Computed values

- ScAlV₂O₈ (I4̄m2): DFT (r2SCAN) theoretical energy gap 2.91 eV
- BaPdRhGe₂ (I4̄m2): DFT (r2SCAN) length of lattice vector a 4.129 Å, length of lattice vector c 12.93 Å
- TiCoPdGa (F4̄3m), Ir-on-Co substitution (IrCo), 1 of 8 replaced: DFT (r2SCAN) electronic density of states near the Fermi level (within about 0.4 eV) 0.433 states/eV per atom, degree of spin polarisation around EF 9.32 %, net spin magnetic moment per cell 13.1 Bohr magnetons, maximum spin magnetic moment on a single atom 1.699 Bohr magnetons
- ScZrRuIr (F-43m), (110) surface, 11.4 Å film: DFT-PBEsol γ_surf 2.23 J/m^2